First-principles data

crystal  symmetry  case  method  result
hexagonal TiNi2Al  P63/mmc, #194  substitutional Zn on the Al site, 1 out of 8  r²SCAN+SOC  density of electronic states g(E) within roughly 0.4 eV on either side of the Fermi level 0.648 states/eV per atom
hexagonal Sr2LaAg6  P6/mmm, #191  (10-10) surface, t_film = 21.3 Å  HISS  calculated E_gap 0.00 eV
monoclinic In7GaTe2Se6  Pm, #6  neutral Se vacancy (site 1 of 6), 32 atoms per supercell  HISS  calculated largest energy gap near the Fermi level 0.769 eV; calculated occupied-unoccupied gap 0.769 eV
monoclinic Co2Ni2Ge3Si5  Cm, #8  substitutional Fe on the Co site (next to 4 Ge and 4 Si), 16.7% Fe doping  DFT-r2SCAN  density of electronic states g(E) within roughly 0.4 eV on either side of the Fermi level 0.256 states/eV per atom